[r2SCAN meta-GGA] wurtzite-structure GaN with 8.33% of its cation sites occupied by Sc, (0001)-oriented film at -1% biaxial strain, single Ga₄₄Sc₄N₄₈ special quasirandom structure (remark: not checked against measurements): piezoelectrically stiffened longitudinal sound velocity along the c axis = 7.99 km/s
[rev-vdW-DF2] tetragonal NbAl₃(102) in I4/mmm, axes: 3.8 × 3.8 × 8.6 Å (remark: not checked against measurements): vacuum work function = 4.26 eV